Calculated properties

BeHg3Te4 (I-42m), (100) surface plane, film 9.4 angstroms in thickness | HSE06 | surface energy 0.40 J/m²
D019 Co3Pt, (0001) surface plane, film 6.1 angstroms in thickness | r²SCAN | surface energy 2.04 J/m²
AgGaMg2S4 (I-42m), (100) surface plane, film 14.2 angstroms in thickness | SevenNet-0 (machine-learned potential) | surface energy 0.81 J/m²
Ga2Ge4Ir4Sr (I-42m), (001) surface plane, film 4.5 angstroms in thickness | r2SCAN+SOC (remark: doubtful: it includes the strain energy of another functional's geometry) | surface energy 1.66 J/m²
GeMgYb (Pnma), (100) surface plane, film 10.8 angstroms in thickness | PBEsol | surface energy 1.05 J/m²
CoNiTiZn (F-43m), (110) surface plane, film 8.1 angstroms in thickness | HSE06 (remark: doubtful: it includes the strain energy of another functional's geometry) | surface energy 2.02 J/m²
BaMg2Si2 (I4/mmm), (100) surface plane, film 9.2 angstroms in thickness | vdW-DF-cx (remark: doubtful: it includes the strain energy of another functional's geometry) | surface energy 1.13 J/m²
zinc telluride (Pmmn), (010) surface plane, film 13.2 angstroms in thickness | r²SCAN | surface energy 0.16 J/m²; vs measured: ZnTe (F-43m): surface energy 0.56 J/m² ((110) face, fracture energy, fracture experiments)
Ir5MgMo4 (P4/mmm), (110) surface plane, film 3.9 angstroms in thickness | HSE03 (remark: doubtful: it includes the strain energy of another functional's geometry) | surface energy 3.01 J/m²
CrB2 (R-3m), (11-20) surface, 5.8 Å film | PBEsol | surface energy 3.63 J/m²
ordered NbW0.8Mo0.2 (P4/mmm), (110) surface plane, film 6.8 angstroms in thickness | vdW-DF2 (remark: doubtful: it includes the strain energy of another functional's geometry) | surface energy 2.28 J/m²
CaGe2PtZn (I-4m2), (100) surface plane, film 6.2 angstroms in thickness | PBEsol | surface energy 1.06 J/m²
Cu2MnPt (I4/mmm), (100) surface plane, film 7.4 angstroms in thickness | r2SCAN+rVV10 (remark: doubtful: it includes the strain energy of another functional's geometry) | surface energy 2.13 J/m²
CaGa2Mg (Fm-3m), (110) surface plane, film 7.3 angstroms in thickness | r²SCAN | surface energy 0.69 J/m²
Ag4Ti (I4/m), (100) surface plane, film 16.1 angstroms in thickness | EAM (force field) | surface energy 1.23 J/m²
Cd2STe (Pmc21), (010) surface, 15.0 Å film | PBEsol | surface energy 0.27 J/m²
HgBiAs (P3m1), (11-20) surface, 10.2 Å film | MS-B86bl (remark: doubtful: it includes the strain energy of another functional's geometry) | surface energy 0.15 J/m²
Ba2Ti3Se8 (C2/m), (110) surface, 6.6 Å film | MACE-MPA-0 (machine-learned potential) | surface energy 0.18 J/m²
Pd3Rb2S4 (Fddd), (010) surface plane, film 10.7 angstroms in thickness | PBEsol | surface energy 0.86 J/m²
Ga2Mg5Rh4 (P-1), (001) surface plane, film 22.4 angstroms in thickness | r2SCAN+D3(BJ)-ATM+SOC (remark: doubtful: it includes the strain energy of another functional's geometry) | surface energy 1.87 J/m²
Ge2LaPdZn (I-4m2), (100) surface plane, film 6.3 angstroms in thickness | HSE06 (remark: doubtful: it includes the strain energy of another functional's geometry) | surface energy 1.33 J/m²
Na3LaCl6 (R-3), (11-20) surface, 14.0 Å film | HSE06 | surface energy 0.26 J/m²
MoRu4Ti5 (P4/mmm), (101) surface plane, film 12.0 angstroms in thickness | optPBE-vdW (remark: doubtful: it includes the strain energy of another functional's geometry) | surface energy 2.84 J/m²
Al2NiY (Cmmm), (100) surface plane, film 10.4 angstroms in thickness | MACE-MPA-0 (machine-learned potential) | surface energy 1.35 J/m²